Computed values

Compound & Symmetry & Functional & Calculated band gap Eg [eV] \\
\hline
LaH2I & #164 & N12-SX & 3.0 \\